Crystal  Symmetry  Case  Functional  Theoretical band gap [eV]
ICl3  P-1  at 2 GPa  HISS  3.2